Computed values

Formula; System; Functional; Remark; Result
bare monoclinic HfO2(-111); C atom (bonded to O and 2 C) of intact adsorbed hexafluoroacetylacetone (enol), coverage 0.76 per nm²; r2SCAN ΔSCF on r2SCAN+rVV10 geometries; "not checked against measurements; at best metastable, as a reacted form is lower"; "relative C 1s binding energy (zero at C bonded to O and 2 C in Hhfac vapour, 1.23, 1.43 and 1.54 Å from the neighbouring heavy atoms) -2.22 eV; initial-state part of the C 1s shift (relative to C bonded to O and 2 C in gaseous Hhfac, 1.23, 1.43 and 1.54 Å from its heavy neighbours) -0.88 eV; final-state (screening) part of the C 1s shift (relative to C bonded to O and 2 C in gaseous Hhfac, 1.23, 1.43 and 1.54 Å from its heavy neighbours) -1.34 eV"
clean (110) surface of molybdenum; C atom (bonded to O and 2 C, and to Mo of the surface) of intact adsorbed acetylacetone (enol), adsorbed at a surface density of 0.89 × 10¹⁴ per cm²; r2SCAN ΔSCF on r2SCAN+rVV10 geometries; not checked against measurements; "core-level C 1s binding-energy shift (relative to C bonded to O and 2 C in gaseous Hacac, 1.25, 1.43 and 1.50 Å from its heavy neighbours, after adding the adsorbate-free surface's work function) -2.30 eV; initial-state part of the C 1s shift (relative to C bonded to O and 2 C in gaseous Hacac, 1.25, 1.43 and 1.50 Å from its heavy neighbours, after adding the adsorbate-free surface's work function) 1.05 eV; final-state (screening) part of the C 1s shift (relative to C bonded to O and 2 C in gaseous Hacac, 1.25, 1.43 and 1.50 Å from its heavy neighbours, after adding the adsorbate-free surface's work function) -3.35 eV"
α-cristobalite SiO2(101) surface with 4.9 single silanol groups per nm²; "C atom (in C2H4O; bonded to 3 H and C) of reacted MeCHO (turned into C2H5O2 (with OH from the slab, on Si)), adsorbed at a surface density of 0.61 × 10¹⁴ per cm²"; PBEsol ΔSCF on r2SCAN+rVV10 geometries; "not checked against measurements; other products may be lower"; core-level C 1s binding-energy shift (relative to C bonded to 3 H and C in gaseous MeCHO) -0.91 eV
clean (111) surface of rhodium; "C atom (bonded to 3 H and N; one of 3 alike) of intact adsorbed NMe3, adsorbed at a surface density of 1.01 × 10¹⁴ per cm²"; PBEsol ΔSCF on r2SCAN+rVV10 geometries; not checked against measurements; core-level C 1s binding-energy shift (relative to C bonded to 3 H and N in gaseous NMe3, after adding the adsorbate-free surface's work function) -0.66 eV
hydroxyl-covered monoclinic ZrO2(-111) with a bridging OH density of 4.5 × 10¹⁴ cm⁻²; C atom (bonded to 2 O and C) of intact adsorbed acetic acid, adsorbed at a surface density of 0.75 × 10¹⁴ per cm²; r2SCAN ΔSCF on r2SCAN+rVV10 geometries; "not checked against measurements; at best metastable, as a reacted form is lower; a bond of the surface opens; less sure, as electrons probably drifted into a level that the hole pulls down"; "ΔE_B(C 1s) relative to C coordinated by 2 O and one C in AcOH gas -1.50 eV; final-state contribution to the C 1s core-level shift relative to C bonded to 2 O and C in gas-phase AcOH -1.81 eV"
(2×2)-O_fcc/Ir(111) at θ_O = 0.25; "C atom (in C6H15O3Si; bonded to 2 H, O and C; C-O 1.42 Å, C-C 1.51 Å; one of 2 alike) of reacted Si(OEt)4 (split into C6H15O3Si (on Ir and O) and C2H5O (on Ir)), adsorbed at a surface density of 0.98 × 10¹⁴ per cm²"; RPBE ΔSCF on r2SCAN+rVV10 geometries; "not checked against measurements; other products may be lower"; core-level C 1s binding-energy shift (relative to C bonded to 2 H, O and C in gaseous Si(OEt)4, after adding the adsorbate-free surface's work function) -0.83 eV
clean (111) surface of copper; C atom (bonded to 2 H, O and C) of intact adsorbed BuOH, adsorbed at a surface density of 1.14 × 10¹⁴ per cm²; PBEsol ΔSCF on r2SCAN+rVV10 geometries; not checked against measurements; core-level C 1s binding-energy shift (relative to C bonded to 2 H, O and C in gaseous BuOH, after adding the adsorbate-free surface's work function) -0.81 eV
bare amorphous InGaZnO4 substrate; "C atom (bonded to O and Mo; one of 6 alike) of intact adsorbed Mo(CO)6, adsorbed at a surface density of 0.86 × 10¹⁴ per cm²"; HSE06 ΔSCF on r2SCAN+rVV10 geometries; "not checked against measurements; one small patch, and a learned potential made the glass"; core-level C 1s binding-energy shift (relative to C bonded to O and Mo in gaseous hexacarbonylmolybdenum) -0.11 eV
Ru(0001)-p(2×2)-O (θ = 1/4, hcp sites); "C atom (in C7H9; bonded to 2 H and 2 C) of the adsorbed product of the step Ru(EtCp)2 → Ru(EtCp)* + EtCp*, adsorbed at a surface density of 0.99 × 10¹⁴ per cm²"; r2SCAN ΔSCF on r2SCAN+rVV10 geometries; "not checked against measurements; the product may have lower forms"; "core-level C 1s binding-energy shift (relative to C bonded to 2 H and 2 C in gaseous Ru(EtCp)2, after adding the adsorbate-free surface's work function) -0.35 eV; initial-state part of the C 1s shift (relative to C bonded to 2 H and 2 C in gaseous Ru(EtCp)2, after adding the adsorbate-free surface's work function) 1.78 eV; final-state (screening) part of the C 1s shift (relative to C bonded to 2 H and 2 C in gaseous Ru(EtCp)2, after adding the adsorbate-free surface's work function) -2.13 eV"
bare α-Al2O3(0001); "C atom (in C2H5Al; bonded to 3 H and C) of reacted AlEt3 (split into C2H5Al (on O) and 2 × C2H5 (on Al)), coverage 0.73 per nm²"; PBEsol ΔSCF on r2SCAN+rVV10 geometries; "not checked against measurements; other products may be lower"; ΔBE(C 1s) vs. C bonded to 3 H and C in AlEt3(g) -1.42 eV
bare MgO(100); "C atom (in C3H9Si; bonded to 3 H and Si; one of 3 alike) of reacted SiMe3Cl (split into C3H9Si (on O) and Cl (on Mg)), coverage 0.71 per nm²"; PBEsol ΔSCF on r2SCAN+rVV10 geometries; "not checked against measurements; other products may be lower"; C 1s binding energy minus that of C bonded to 3 H and one Si in Si(CH3)3Cl gas -1.48 eV
H/Si(100)-(2×1) (1 ML, one H per dimer atom); "C atom (in C12H30HfN3; bonded to 3 H and C; one of 6 alike) of the adsorbed product of the step Si-H* + Hf(NEt2)4 → Si-Hf(NEt2)3* + HNEt2, adsorbed at a surface density of 0.85 × 10¹⁴ per cm²"; HSE06 ΔSCF on r2SCAN+rVV10 geometries; "not checked against measurements; the product may have lower forms"; core-level C 1s binding-energy shift (relative to C bonded to 3 H and C in gaseous Hf(NEt2)4) -0.12 eV
hydroxylated hexagonal La2O3(0001) (10.0 OH/nm²); "C atom (in C2H5S; bonded to 3 H and C) of reacted EtSH (split into C2H5S (on La) and H (on O)), adsorbed at a surface density of 0.83 × 10¹⁴ per cm²"; PBEsol ΔSCF on r2SCAN+rVV10 geometries; "not checked against measurements; one of several forms of this termination; the surface is metastable, as it has a lower form; other products may be lower; a little less sure, as it converged slowly"; ΔE_B(C 1s) relative to C bonded to 3 H and C in C2H5SH(g) -2.15 eV
bare NiAl(110); "C atom (bonded to 3 H and Si; one of 3 alike) of intact adsorbed SiMe3F, coverage 1.08 per nm²"; PBEsol ΔSCF on r2SCAN+rVV10 geometries; "not checked against measurements; the hole is probably overscreened in this small cell"; core-level C 1s binding-energy shift (relative to C bonded to 3 H and Si in gaseous SiMe3F, after adding the adsorbate-free surface's work function) -0.48 eV
SiO2 on the basal planes of 4H-SiC; "C atom (bonded to 1 H at 1.11 Å and 3 Si at 1.90 to 1.91 Å; bonded to the added H; 3.6 Å into the 4H-SiC from the interface at the Si face (0001) of 4H-SiC) at interstitial H (charge +1; 4.5 Å into the 4H-SiC from the interface at the Si face (0001) of 4H-SiC) in a stack"; r2SCAN ΔSCF on HSE06 geometries; "atoms' shifts narrowly missed their lab check; one small model of the interface"; C 1s XPS peak shift toward higher binding energy relative to the mean line inside defect-free 4H-SiC 1.28 eV
clean (110) surface of RuAl; "C atom (bonded to 3 H and C; 4.0 Å above the adsorbate-free surface's top heavy atom) of intact adsorbed Si(OEt)4, adsorbed at a surface density of 1.00 × 10¹⁴ per cm²"; PBEsol ΔSCF on r2SCAN+rVV10 geometries; "not checked against measurements; at best metastable, as a reacted form is lower; the hole is probably overscreened in this small cell; a charge-transfer final state, so the main line may lie higher"; core-level C 1s binding-energy shift (relative to C bonded to 3 H and C in gaseous Si(OEt)4, after adding the adsorbate-free surface's work function) -0.65 eV
bare cubic TaN(100), distorted; "C atom (bonded to 3 H and Si; one of 3 alike) of intact adsorbed SiMe3Cl, coverage 0.65 per nm²"; r2SCAN ΔSCF on r2SCAN+rVV10 geometries; "not checked against measurements; the thin slab distorts; the surface is metastable, as it has a lower form; the slab is probably too thin, so it may be 0.4 eV off; at best metastable, as a reacted form is lower; a charge-transfer final state, so the main line may lie higher"; "C 1s core-level shift relative to C bonded to 3 H and Si in gas-phase SiMe3Cl (adsorbate-free surface's work function added) -0.56 eV; final-state (screening) part of the C 1s shift (relative to C bonded to 3 H and Si in gaseous SiMe3Cl, after adding the adsorbate-free surface's work function) -1.49 eV"
bare CoSi2(111), ending in a Si-Co-Si trilayer; "C atom (bonded to F and 2 C; one of 2 alike) of intact adsorbed hexafluorobutadiene, coverage 0.91 per nm²"; RPBE ΔSCF on r2SCAN+rVV10 geometries; "not checked against measurements; at best metastable, as a reacted form is lower"; core-level C 1s binding-energy shift (relative to C bonded to 2 C and F in gaseous C4F6, after adding the adsorbate-free surface's work function) -2.72 eV